Simulation summary

Task: estimate the r²SCAN+U and HSE06 result for Mn2(PO4)(P2O7) in P-1.
Answer: band center of the strongest IR absorption 994 cm-1, intensity of the strongest infrared line 2696 km/mol, total integrated IR intensity 18035 km/mol and highest LO frequency of the IR-active modes 1277 cm-1

Task: estimate the DFT (r2SCAN) result for BaSr(O2)2 in C2/m.
Answer: band center of the strongest IR absorption 177 cm-1, intensity of the strongest infrared line 406 km/mol, total integrated IR intensity 1755 km/mol and highest LO frequency of the IR-active modes 388 cm-1

Task: estimate the r²SCAN+U and PBEsol+U result for inverse spinel CoGa2O4 in Imma.
Answer: band center of the strongest IR absorption 375 cm-1, intensity of the strongest infrared line 911 km/mol, total integrated IR intensity 4341 km/mol and highest LO frequency of the IR-active modes 704 cm-1

Task: estimate the r²SCAN+rVV10 and r²SCAN result for In2SiS3 in P-1.
Answer: band center of the strongest IR absorption 493 cm-1, intensity of the strongest infrared line 670 km/mol, total integrated IR intensity 2638 km/mol and highest LO frequency of the IR-active modes 572 cm-1

Q: What does r²SCAN+rVV10 and r²SCAN give for Hg3BeTe4 in P-43m?
A: The band center of the strongest IR absorption is 398 cm-1, the intensity of the strongest infrared line is 792 km/mol, the total integrated IR intensity is 1577 km/mol and the highest LO frequency of the IR-active modes is 404 cm-1.

Task: estimate the r²SCAN+rVV10 and r²SCAN result for BaLaAuSeS2 in Cmcm.
Answer: band center of the strongest IR absorption 160 cm-1, intensity of the strongest infrared line 452 km/mol, total integrated IR intensity 1865 km/mol and highest LO frequency of the IR-active modes 264 cm-1

Q: What does r²SCAN and HSE06 give for GdZnAsO in P4/nmm?
A: The band center of the strongest IR absorption is 335 cm-1, the intensity of the strongest infrared line is 1417 km/mol, the total integrated IR intensity is 3077 km/mol and the highest LO frequency of the IR-active modes is 547 cm-1.

Task: estimate the DFT (r2SCAN) result for Cs2CrO4 in Pnma.
Answer: band center of the strongest IR absorption 910 cm-1, intensity of the strongest infrared line 774 km/mol, total integrated IR intensity 2509 km/mol and highest LO frequency of the IR-active modes 961 cm-1

Q: What does DFT (r2SCAN) give for β-BBO (BaB2O4)?
A: The band center of the strongest IR absorption is 1258 cm-1, the intensity of the strongest infrared line is 1734 km/mol, the total integrated IR intensity is 5316 km/mol and the highest LO frequency of the IR-active modes is 1548 cm-1.

Q: What does DFT (r2SCAN) give for TmWO4Br in P-1?
A: The band center of the strongest IR absorption is 736 cm-1, the intensity of the strongest infrared line is 1249 km/mol, the total integrated IR intensity is 5075 km/mol and the highest LO frequency of the IR-active modes is 1005 cm-1.

Q: What does r²SCAN+U and HSE06 give for NiV2Te2O10 in P-1?
A: The band center of the strongest IR absorption is 288 cm-1, the intensity of the strongest infrared line is 2573 km/mol, the total integrated IR intensity is 18438 km/mol and the highest LO frequency of the IR-active modes is 942 cm-1.

Task: estimate the DFT (r2SCAN) result for high-pressure clinoenstatite (MgSiO3).
Answer: band center of the strongest IR absorption 930 cm-1, intensity of the strongest infrared line 462 km/mol, total integrated IR intensity 3404 km/mol and highest LO frequency of the IR-active modes 1139 cm-1

Q: What does r²SCAN and HSE06 give for RbGdO2 in R-3m?
A: The band center of the strongest IR absorption is 216 cm-1, the intensity of the strongest infrared line is 2031 km/mol, the total integrated IR intensity is 2626 km/mol and the highest LO frequency of the IR-active modes is 501 cm-1.

Q: What does r²SCAN+rVV10 and r²SCAN give for AgGaSnTe4 in I-4?
A: The band center of the strongest IR absorption is 205 cm-1, the intensity of the strongest infrared line is 235 km/mol, the total integrated IR intensity is 788 km/mol and the highest LO frequency of the IR-active modes is 212 cm-1.

Task: estimate the DFT (r2SCAN) result for GaIrSe3 in Pnma.
Answer: band center of the strongest IR absorption 237 cm-1, intensity of the strongest infrared line 106 km/mol, total integrated IR intensity 430 km/mol and highest LO frequency of the IR-active modes 290 cm-1

Q: What does DFT (r2SCAN) give for PtSi3P2 in P1?
A: The band center of the strongest IR absorption is 517 cm-1, the intensity of the strongest infrared line is 244 km/mol, the total integrated IR intensity is 1460 km/mol and the highest LO frequency of the IR-active modes is 525 cm-1.

Q: What does DFT (r2SCAN) give for Ag3AsO4 in R3c?
A: The band center of the strongest IR absorption is 745 cm-1, the intensity of the strongest infrared line is 1175 km/mol, the total integrated IR intensity is 3229 km/mol and the highest LO frequency of the IR-active modes is 813 cm-1.

Task: estimate the DFT (r2SCAN) result for Sr2Ag2TeSeF2 in P4mm.
Answer: band center of the strongest IR absorption 275 cm-1, intensity of the strongest infrared line 634 km/mol, total integrated IR intensity 1928 km/mol and highest LO frequency of the IR-active modes 352 cm-1

Q: What does DFT (r2SCAN) give for BaGa(BO3)F2 in P63/m?
A: The band center of the strongest IR absorption is 1280 cm-1, the intensity of the strongest infrared line is 2556 km/mol, the total integrated IR intensity is 4426 km/mol and the highest LO frequency of the IR-active modes is 1370 cm-1.

Task: estimate the r²SCAN+rVV10 and r²SCAN result for La3Cu3Bi4 in I-43d.
Answer: band center of the strongest IR absorption 119 cm-1, intensity of the strongest infrared line 734 km/mol, total integrated IR intensity 1018 km/mol and highest LO frequency of the IR-active modes 163 cm-1

Task: estimate the DFT (r2SCAN) result for Ce2N2Se in P-3m1.
Answer: band center of the strongest IR absorption 313 cm-1, intensity of the strongest infrared line 6514 km/mol, total integrated IR intensity 9444 km/mol and highest LO frequency of the IR-active modes 566 cm-1

Task: estimate the DFT (r2SCAN) result for BaSbF5 in Pbcm.
Answer: band center of the strongest IR absorption 302 cm-1, intensity of the strongest infrared line 473 km/mol, total integrated IR intensity 1972 km/mol and highest LO frequency of the IR-active modes 537 cm-1

Q: What does DFT (r2SCAN) give for BaMoO4 in I41/amd?
A: The band center of the strongest IR absorption is 825 cm-1, the intensity of the strongest infrared line is 1870 km/mol, the total integrated IR intensity is 3539 km/mol and the highest LO frequency of the IR-active modes is 926 cm-1.

Task: estimate the r²SCAN+rVV10 and r²SCAN result for K2NaGaAs2 in Ibam.
Answer: band center of the strongest IR absorption 181 cm-1, intensity of the strongest infrared line 470 km/mol, total integrated IR intensity 1083 km/mol and highest LO frequency of the IR-active modes 233 cm-1

Q: What does DFT (r2SCAN) give for Li2MgBr4 in Cmmm?
A: The band center of the strongest IR absorption is 163 cm-1, the intensity of the strongest infrared line is 486 km/mol, the total integrated IR intensity is 1985 km/mol and the highest LO frequency of the IR-active modes is 343 cm-1.

Q: What does DFT (r2SCAN) give for In2SnO5 in Cmcm?
A: The band center of the strongest IR absorption is 473 cm-1, the intensity of the strongest infrared line is 1498 km/mol, the total integrated IR intensity is 5345 km/mol and the highest LO frequency of the IR-active modes is 762 cm-1.

Q: What does r²SCAN and HSE06 give for Na2CuP2O7 in C2/c?
A: The band center of the strongest IR absorption is 1029 cm-1, the intensity of the strongest infrared line is 1635 km/mol, the total integrated IR intensity is 6080 km/mol and the highest LO frequency of the IR-active modes is 1236 cm-1.

Task: estimate the r²SCAN+rVV10 and HSE06 result for TlCu(SO4)(OH) in P21/m.
Answer: band center of the strongest IR absorption 1150 cm-1, intensity of the strongest infrared line 898 km/mol, total integrated IR intensity 5207 km/mol and highest LO frequency of the IR-active modes 3665 cm-1

Task: estimate the r²SCAN+rVV10 and r²SCAN result for Zn2P2Se6 in C2/m.
Answer: band center of the strongest IR absorption 434 cm-1, intensity of the strongest infrared line 572 km/mol, total integrated IR intensity 2178 km/mol and highest LO frequency of the IR-active modes 452 cm-1

Q: What does DFT (r2SCAN) give for Cu2CdSiTeSe3 in Cm?
A: The band center of the strongest IR absorption is 393 cm-1, the intensity of the strongest infrared line is 342 km/mol, the total integrated IR intensity is 1398 km/mol and the highest LO frequency of the IR-active modes is 405 cm-1.

Task: estimate the DFT (r2SCAN) result for SrYAgSeS2 in Cmcm.
Answer: band center of the strongest IR absorption 161 cm-1, intensity of the strongest infrared line 787 km/mol, total integrated IR intensity 1987 km/mol and highest LO frequency of the IR-active modes 287 cm-1

Task: estimate the r²SCAN+U and HSE06 result for Sr2CoRuO6 in C2/m.
Answer: band center of the strongest IR absorption 587 cm-1, intensity of the strongest infrared line 3766 km/mol, total integrated IR intensity 17184 km/mol and highest LO frequency of the IR-active modes 814 cm-1